First-principles data

When Mg_Ga-Fe_Ga in β-gallium(III) oxide (charge +1, spin 3/2, on the Ga site with 6 O at a mean 2.00 Å and the Ga site with 6 O at a mean 2.00 Å, about C1 symmetry, nucleus: Mg with 6 O at 1.97 to 2.20 Å, part of the defect, 3.08 Å from the atom with the most spin) is calculated with PBEsol on HSE06 geometries (remark: the ground state is unsure; the isotropic part lacks core polarization), the isotropic ²⁵Mg hyperfine coupling a is -0.63 MHz and the axial ²⁵Mg hyperfine coupling b (A∥ = a + 2b) is -0.26 MHz.
When Ag_Si in 4H-silicon carbide in P6₃mc, #186 (4H polytype, charge 0, spin 3/2, on the hexagonal site of Si, about C3v symmetry, nucleus: Si with 4 C at 1.84 to 1.89 Å, 3.11 Å from the atom with the most spin, mean of 6 alike) is calculated with PBEsol on HSE06 geometries (remark: the isotropic part lacks core polarization), the isotropic ²⁹Si hyperfine coupling a is 3.03 MHz and the axial ²⁹Si hyperfine coupling b (A∥ = a + 2b) is -0.33 MHz.
When the recoil ejection of Si from the surface of Si(100)-(2×1) with one OH and one H on each dimer, all OH on the same side of the dimer row (Si launched straight out along the surface normal, 4×Si-Si bonds, 3.26 Å under the highest atom, A = 1.18 nm², T = 0 K) is calculated with r2SCAN+rVV10 on r2SCAN geometries (remark: the same calculation in r2SCAN missed its lab check on differences between elements' cohesive energies), the frozen-atom removal energy (to take neutral Si far away with every atom frozen) is 9.18 eV.
When Si_Ge-F_O in α-quartz germania (charge 0, spin 1/2, about C1 symmetry, nucleus: O with 2 Ge at 1.74 to 1.77 Å, 1.77 Å from the atom with the most spin) is calculated with DD-PBE0 on HSE06 geometries (remark: this charge is never the stable one), the isotropic ¹⁷O hyperfine coupling a is -85.5 MHz, the axial ¹⁷O hyperfine coupling b (A∥ = a + 2b) is -19.2 MHz, the quadrupole coupling eQVzz/h of ¹⁷O is -6.87 MHz and the net spin on the atom (in its Voronoi cell) is 0.114 electrons.
When N_O-Li_Zn in IGZO in P2/m, #10 (cation-ordered model, O sublattice site surrounded by 2 Ga + 2 Zn at 2.03 Å on average, spin moment 0 μB at charge 0 and 1 μB at charge -1, higher-energy local minimum at charge 0) is calculated with DD-r2SCAN (remark: one charge is never the lowest (negative U); a lower electronic state was found; such values missed their lab check), the relaxation energy (charge 0, from the geometry of charge -1) is 0.73 eV, the Huang Rhys factor (charge 0, from the geometry of charge -1) is 18, the effective phonon energy (charge 0, along the 0/-1 configuration coordinate) is 32 meV, the relaxation energy (charge -1, from the geometry of charge 0) is 0.87 eV, the Huang Rhys factor (charge -1, from the geometry of charge 0) is 20 and the effective phonon energy (charge -1, along the 0/-1 configuration coordinate) is 36 meV.
When Be_Al in sapphire (aluminum oxide) (charge +1, spin 1, about C1 symmetry, nucleus: Al with 6 O at 1.82 to 1.98 Å, 1.89 Å from the atom with the most spin) is calculated with PBEsol on HSE06 geometries (remark: the isotropic part lacks core polarization), the isotropic ²⁷Al hyperfine coupling a is -9.81 MHz and the axial ²⁷Al hyperfine coupling b (A∥ = a + 2b) is 0.47 MHz.
When a free-standing 2.9 nm thick (10-11) film of Ti in P63/mmc (26 atomic layers, both faces Ti-terminated and cut 0.37 Å above the next layer) is calculated with PBEsol on rescaled r2SCAN geometries (remark: not checked against measurements), the excess energy over the bulk crystal (0 K) is 0.154 eV/atom and the excess energy per nominal surface area (0 K) is 2.12 J/m².
When P42/nmc tetragonal HfO₂, Sc on 12.5% of cation sites, compensating O vacancies on 3.12% of O sites (coherent with the (001) plane of the polar phase at 0% biaxial strain, in its own most stable orientation, one SQS supercell (Hf₂₈Sc₄O₆₂)) is calculated with r2SCAN (remark: the same calculation in r2SCAN+rVV10 missed its lab check; the tetragonal cell is distorted, and is tetragonal only on average), the energy relative to the polar Pca21 film is 16.7 meV per formula unit.
When Fe substituting for Ge at the 30° Shockley partial in germanium in Fd3̄m, #227 (Burgers vector 1/6⟨112⟩, line along ⟨110⟩, glide plane (111), core structure: glide set, with its core atoms paired along the line, one defect per 16.1 Å of line) is calculated with r2SCAN (remark: not checked against measurements), the transition level above the bulk valence band (0/-1, in the bulk) is 0.04 eV.
We ran RPBE on diffusion of the Co self-interstitial along the coincidence interface of Si-terminated CoSi2(111) with bcc Ta(110) (commensurate 5:8 supercell, rotated 24.7°, with Ta strained 0.5%/-1.5%) (remark: the same calculation in r2SCAN missed its lab check; an idealized interface) and found that its migration barrier (along [-101]) is 2.24 eV, its migration barrier (along [1-21]) is 2.24 eV, its migration barrier in the easiest direction minus the bulk's is -0.09 eV and its migration barrier in the easiest direction minus the bulk's, plus the segregation energy is 0.06 eV.
When the reaction TiCl4(g) + 5/2 SiH3N(CH3)2(g) → TiSi2(s) + 5/2 CH3NCH2(g) + 1/2 SiCl2(g) + 7/2 H2(g) + 3 HCl(g) is calculated with ωB97M(2) with measured sublimation enthalpies and rev-vdW-DF2's formation energy of the solid (remark: the same calculation in ωB97M-V missed its lab check), the reaction enthalpy at 298 K is 5.56 eV.
We ran TASK on an O vacancy near the interface of monoclinic HfO2(001) on amorphous SiO2 (0.8 Å into the monoclinic HfO2 from interface 2, at a site bonded to 2 Hf) (remark: one site in one model; a lower state of another sort isn't counted; the same calculation in HSE06 missed its lab check) and found that its effective correlation energy U (charge +1) is 0.59 eV.
When a Ga atom (bonded to 4 O; 2.47 Å from the defect) at an O vacancy holding one H (charge +1; as H on metal; the missing O was bonded to 2 In and 2 Ga; nearest metals Ga at 1.8 Å, Ga at 2.6 Å, In at 2.7 Å, Ga at 3.5 Å and Ga at 3.5 Å) in indium gallium oxide (amorphous, 2 In per 1 Ga) is calculated with r2SCAN (remark: not checked against measurements; a learned potential made the glass; includes a lasting rearrangement of the glass; without the cell's charged background, about 0.2 eV higher per unit of positive charge; with the core hole its sign may differ), the initial-state Ga 1s binding-energy shift (relative to its element's mean in the defect-free film) is 0.43 eV and the initial-state Ga 1s binding-energy shift (relative to the same atom without the defect) is 0.14 eV.
When Li-doped ZnTe (F-43m, 6.25% of Zn sites substituted, 1.1×10²¹ cm⁻³) (periodic impurity array (q = 0), undoped r2SCAN+rVV10 latt. params., w/o SOC) is calculated with TASK on r2SCAN geometries (remark: not checked against measurements), the band velocity relative to the undoped band's (corrected for the array's band folding, at the Fermi surface) is 0.94, the spectral weight kept by the unfolded band (at the Fermi surface) is 93 %, the share of the band on Li (at the Fermi surface) is 0.7 % and the share of the band on the replaced atom before doping (at the Fermi surface) is 1.1 %.
When In_Ga-doped α-Ga₂O₃ (R-3c) at 3.12% Ga-site occupancy (1.3×10^21 cm^-3) (neutral dopants in a periodic supercell, undoped r2SCAN lattice parameters, without SOC) is calculated with r2SCAN (remark: not checked against measurements), the band velocity relative to the undoped band's (corrected for the array's band folding, conduction band, at the level that one electron per dopant would reach) is 1, the spectral weight kept by the unfolded band (conduction band, at the level that one electron per dopant would reach) is 99 %, the share of the band on In (conduction band, at the level that one electron per dopant would reach) is 2.9 % and the share of the band on the replaced atom before doping (conduction band, at the level that one electron per dopant would reach) is 1.6 %.
When a C atom (bonded to 2 H, C and S) of intact adsorbed EtSH on bare In0.5Ga0.5As(110) (coverage 0.69 per nm²) is calculated with PBEsol ΔSCF on r2SCAN+rVV10 geometries (remark: its lab check passed, but had no case like this; the alloy is an ordered stand-in), the core-level C 1s binding energy (from the vacuum level of the adsorbate-free surface, calibrated to one measured line) is 290.47 eV.
When a C atom (bonded to 1 O at 1.43 Å and 3 Si at 1.91 to 1.95 Å; 3.1 Å from the defect's centre; 0.8 Å into the 4H-SiC from the interface at the C face (000-1) of 4H-SiC) at interstitial H (charge +1; 0.1 Å into the amorphous SiO2 from the interface at the C face (000-1) of 4H-SiC) in a stack of SiO₂ (nitrided) on SiC (4H polytype, polar planes) is calculated with r2SCAN ΔSCF on HSE06 geometries (remark: atoms' shifts narrowly missed their lab check; one small model of the interface), the core-level C 1s binding-energy shift (relative to the same atom without the defect) is 0.57 eV.
When the band of the O-H stretch of OH bonded to Hf (the lower in wavenumber of 2 such; one mode per cell) at the reacting site after the step Hf-O-H* + SiMe3(NMe2) → Hf-O-SiMe3* + HNMe2 (earlier: HfCl4 binds at O-H and loses Cl as HCl, then H2O replaces the grafted group's Cl with OH, releasing HCl (three times)) on α-cristobalite SiO₂(101) slab bearing 4.9 single silanols (≡Si-OH) per square nanometer of surface (1.6 nm² per periodic cell) is calculated with rev-vdW-DF2 (remark: not checked against measurements; another conformer than in r2SCAN+rVV10; the product may have lower forms), the infrared intensity (per cell, field normal to the surface) is 15 km/mol.
When v_B-C_N in c-boron nitride (charge state 0, C_3v symmetry) is calculated with HSE06 at r2SCAN's lattice, the mean distance from C to 3 B neighbours (for the defect's C) is 1.557 Å.
When an O atom (bonded to 1 In and 3 Zn; 3.82 Å from the defect) at interstitial H (charge -1; as H on metal; nearest metals Zn at 1.8 Å, In at 2.0 Å, Zn at 2.8 Å, Zn at 3.0 Å and In at 3.0 Å) in indium zinc oxide (amorphous, 1 In per 2 Zn) is calculated with r2SCAN (remark: such values missed their lab check; a learned potential made the glass; usually not the lowest form at this charge), the quadrupole coupling C_Q of ¹⁷O is 2.92 MHz and the field-gradient asymmetry η is 0.57.
When an ordered substitutional alloy with Ta occupying 1/8 of the Ti sites in titanium mononitride in Fm3̄m, #225 (neutral Ti7TaN8 cell of symmetry Fm-3m, in tension along [100], other stresses relaxed) is calculated with r2SCAN, the transverse strain (perpendicular to the load and to [010], at 1% tensile strain) is -0.2 %, the transverse strain (perpendicular to the load and to [010], at 2.5% tensile strain) is -0.4 %, the transverse strain (perpendicular to the load and to [010], at 5% tensile strain) is -0.8 %, the transverse strain (perpendicular to the load and to [010], at 7.5% tensile strain) is -1.1 %, the transverse strain (perpendicular to the load and to [010], at 10% tensile strain) is -1.5 % and the transverse strain (perpendicular to the load and to [010], at 12.5% tensile strain) is -1.8 %.
When a surface N atom (bonded to 3 H and Si; donating an H bond to Cl, donating an H bond to N; 0.5 Å below the adsorbate-free surface's top heavy atom) beside intact adsorbed BCl3 on amorphous Si2N2O with 1.7 NH2, 3.4 OH and 3.4 NH per nm² (coverage 0.85 per nm²) is calculated with r2SCAN ΔSCF on r2SCAN+rVV10 geometries (remark: its lab check passed, but had no case like this; one small patch, and a learned potential made the glass; the surface is metastable, as it has a lower form; a bond of the surface opens), the core-level N 1s binding energy (from the vacuum level of the adsorbate-free surface, calibrated to one measured line) is 406.28 eV, the core-level N 1s binding-energy shift (relative to the substrate's own line) is 4.08 eV, the initial-state part of the N 1s shift (relative to the substrate's own line) is 3.17 eV and the final-state (screening) part of the N 1s shift (relative to the substrate's own line) is 0.91 eV.
When Si_N in wurtzite aluminum nitride (q = +1, 2 unpaired e⁻, directional avg., excl. free-carrier scattering) is calculated with PBEsol (partly with r2SCAN force constants) + T-matrix and Boltzmann transport (remark: the same calculation in r2SCAN missed its lab check on dopants that give free carriers; the defect's scattering is probably a little low; leaves out scattering by the defect's spin or reorientation; from a small supercell, whose images affect the defect strongly; sensitive to a small gap between the defect's levels), the threshold defect concentration (lowering the lattice thermal conductivity at 300 K by 10%) is 1e+18 cm⁻³ and the threshold defect concentration (lowering the lattice thermal conductivity at 300 K by 50%) is 1.8e+19 cm⁻³.
We ran r2SCAN+rVV10 on a ferroelectric Pca2_1 Hf₀.₅Zr₀.₅O₂(001) film sandwiched between Ti-terminated TiN(111) electrodes under short-circuit conditions (8 cation planes thick, ordered alloy, rock-salt TiN strained to fit the film, abrupt single-domain model, polarization counted from cubic fluorite, polarized from bottom to top, with one added O atom in the top electrode, one per 79 Å², neutral cell, planes counted from the interface that the polarization points away from) (remark: not checked against measurements; an electrode reconstructed; the defect may be spread over several sites; the film became distorted at an interface) and found that its defect-induced band shift relative to the Fermi level in cation plane 1 is -0.01 eV, its defect-induced band shift relative to the Fermi level in cation plane 2 is -0.02 eV, its defect-induced band shift relative to the Fermi level in cation plane 3 is -0.02 eV, its defect-induced band shift relative to the Fermi level in cation plane 4 is -0.02 eV, its defect-induced band shift relative to the Fermi level in cation plane 5 is -0.02 eV and its defect-induced band shift relative to the Fermi level in cation plane 6 is -0.02 eV.
When wurtzite AlN with In on 16.7% of the cation sites and La on 16.7% of the cation sites (stress-free, one quasi-random Al32In8La8N48 cell, single domain) is calculated with LDA (remark: not checked against measurements), the elastic constant C11 is 251 GPa, the elastic constant C12 is 124 GPa, the elastic constant C13 is 102 GPa, the elastic constant C33 is 279 GPa and the elastic constant C44 is 67 GPa.
We ran HSE06 on O on As's site near the interface of Al2O3 on As-terminated In0.5Ga0.5As(001) (7.3 Å into the In0.5Ga0.5As from interface 1, the upper As-terminated (001) face of In0.5Ga0.5As against Al2O3, at a site bonded to 2 Ga + 2 In) (remark: one site in one model; one charge is only metastable; this method missed its lab check; includes rebonding) and found that its mass-weighted displacement ΔQ between the charge states (+1/-1) is 14.9 amu^½ Å.
We ran optB88-vdW//rev-vdW-DF2 on the reaction MoHCp(CO)3* → MoH(cyclo[CCHCHCHCH])(CO)3* + H* on Mo(110) precovered with 9.1 CO per nm² (slab cell with a surface area of 1.75 nm²) (remark: the same calculation in rev-vdW-DF2 missed its lab check on clean surfaces' barriers; the barrier may be too high, as the path starts above the reactants' lowest state; a lower path, on which other bonds change too, may exist; any barrier to entering the layer is left out) and found that its energy of the transition state relative to the gas-phase reactant is -1.01 eV.
When the surface reaction Al(CH₃CH(CH₂)CH₃)(C5H4C2H5)(ad) → Al(CH₃CH(CH₂)CH₃)(ad) + C5H4C2H5(ad) on Al/Ru-terminated RuAl (110) is calculated with rev-vdW-DF2, the Al-C distance in the transition state (breaking bond) is 2.78 Å, the magnitude of the transition state's imaginary frequency (rigid slab) is 104 cm-1, the net Bader charge on the adsorbate in the transition state is 0.21 e and the zero-point correction to the forward barrier is 0.00 eV.
When SiClI₂(ads) → SiI₂(ads) + Cl(ads) on Ti₅Si₃(0001) with mixed Si/Ti termination is calculated with optB88-vdW//rev-vdW-DF2 (remark: not checked against measurements; the program warned about an electronic state), the reaction energy (each species adsorbed separately) is -1.47 eV.
When Cuᵢ in cubic aluminum antimonide (+1 charge state, excluding phonon scattering by free carriers) is calculated with r2SCAN + T-matrix and Boltzmann transport (remark: this method missed its lab check on dopants that give free carriers; the defect's scattering is probably a little low), the lattice thermal conductivity at 300 K (1e17 defects/cm³) is 62.7 W/(m K), the lattice thermal conductivity at 300 K (1e18 defects/cm³) is 61.6 W/(m K), the lattice thermal conductivity at 300 K (1e19 defects/cm³) is 53.8 W/(m K), the lattice thermal conductivity at 300 K (1e20 defects/cm³) is 30.4 W/(m K) and the lattice thermal conductivity at 300 K (1e21 defects/cm³) is 11.9 W/(m K).
We ran rev-vdW-DF2 on CoI₂ adsorbed on the Co/Si termination of CoSi₂(110) (remark: this method missed its lab check) and found that its adsorption energy (negative if bound) is -4.04 eV and its formation energy (against Co(s), HI(g) and H2(g)) is -2.96 eV.
When isolated Nb atom on substrate-free single-layer h-BN with a 21.8° misorientation tilt boundary of pentagons and heptagons having homonuclear N-N bonds is calculated with RPBE on r2SCAN+rVV10 geometries (remark: the same calculation in r2SCAN+rVV10 missed its lab check; the highest hop lies on one face, not in the crossing), the energy relative to the free atom (at the transition state for passing through) is 0.42 eV and the energy relative to an adatom on the pristine sheet (at the transition state for passing through) is 0.88 eV.